The Si_{N} defect (site 1 of 7) in Ga6AlN7 (R3m) (4.76% Si) was studied in DFT-HSE06 (remark: doubtful: the k-mesh, or the interpolation on it, may be too coarse), where its total spin moment m_s of the cell equals 0.000 μB and its largest local magnetic moment (spin contribution) equals 0.000 μB.
Within DFT-r2SCAN, the Br_{S} defect (next to 3 Mo) in WMo3S4Te4 (P-6m2) (1 in 16) (remark: doubtful) is found to have a total spin moment m_s of the cell of 0.247 μB and a largest local magnetic moment (spin contribution) of 0.084 μB.
Within TASK, the Ir_{Se} defect (site 2 of 2) in beta-selenium dioxide (1 in 8) is found to have a total spin moment m_s of the cell of 0.999 μB and a largest local magnetic moment (spin contribution) of 0.524 μB.
Within r2SCAN+D3(BJ), the In_{Zn} defect in orthorhombic copper zinc silicon sulfide (1 in 4) is found to have a total spin moment m_s of the cell of 1 μB and a largest local magnetic moment (spin contribution) of 0.246 μB.
The Pd_{Cu} defect in stannite copper cadmium tin sulfide (I-42m) (1 in 8) was studied in HSE12s (remark: doubtful), where its total spin moment m_s of the cell equals 1 μB and its largest local magnetic moment (spin contribution) equals 0.509 μB.
The Mn_{Mo} defect in scheelite-type barium molybdate (I4_1/a) (1 in 4) was studied in DFT-PBEsol, where its total spin moment m_s of the cell equals 1 μB and its largest local magnetic moment (spin contribution) equals 0.720 μB.
Within DFT-r2SCAN, the neutral Va_{Cd} defect (site 2 of 2) in Mg3Cd2ZnSe6 (P3m1) (48-atom cell) (remark: doubtful: the moment doesn't fit the electron count, so bands are partly filled on this k-mesh) is found to have a total spin moment m_s of the cell of 0.982 μB and a largest local magnetic moment (spin contribution) of 0.240 μB.
Within DFT-PBEsol, K substituting for Sr (10-fold site) in Sr4OCl6 (P63mc) (1 in 16) is found to have a total spin moment m_s of the cell of 1 μB and a largest local magnetic moment (spin contribution) of 0.477 μB.
The neutral Va_{P} defect in KBPO4F (Cc) (48-atom cell) was studied in DFT-PBEsol, where its total spin moment m_s of the cell equals 1 μB and its largest local magnetic moment (spin contribution) equals 0.404 μB.
Within DFT-r2SCAN, the Te_{Se} defect (3-fold site) in Na2TaVSe4 (P-6m2) (1 in 16) (remark: doubtful: the moment doesn't fit the electron count, so bands are partly filled on this k-mesh) is found to have a total spin moment m_s of the cell of 2.473 μB and a largest local magnetic moment (spin contribution) of 2.110 μB.
Within DFT (LDA), the Hg_{Al} defect (next to 1 In and 3 Se) in InGa2AlSe4 (P3m1) (1 in 6) (remark: doubtful) is found to have a total spin moment m_s of the cell of 0.000 μB and a largest local magnetic moment (spin contribution) of 0.000 μB.
Within DFT-r2SCAN, Sn substituting for Mo in scheelite-type SrMoO4 (I41/a) (1 in 4) is found to have a total spin moment m_s of the cell of 1.999 μB and a largest local magnetic moment (spin contribution) of 0.688 μB.
The Se_{In} defect in wolframite-type indium niobate (1 in 4) was studied in AK13, where its total spin moment m_s of the cell equals 1.001 μB and its largest local magnetic moment (spin contribution) equals 0.545 μB.
Te substituting for Lu in M'-LuTaO4 (P2/c) (1 in 4) was studied in AM05+SOC (remark: doubtful: the moment doesn't fit the electron count, so bands are partly filled on this k-mesh), where its total spin moment m_s of the cell equals 0.759 μB, its largest local magnetic moment (spin contribution) equals 0.233 μB and its magnitude of the largest atomic orbital magnetic moment equals 0.027 μB.
Within DFT-PBEsol, the neutral Va_{K} defect (site 1 of 2) in KFeSSe (P2) (48-atom cell) (remark: doubtful) is found to have a total spin moment m_s of the cell of 0.213 μB and a largest local magnetic moment (spin contribution) of 2.507 μB.
Within WC, the neutral Va_{Mg} defect in MgCdZnSe3 (Cm) (36-atom cell) (remark: doubtful: the moment doesn't fit the electron count, so bands are partly filled on this k-mesh) is found to have a total spin moment m_s of the cell of 1.534 μB and a largest local magnetic moment (spin contribution) of 0.321 μB.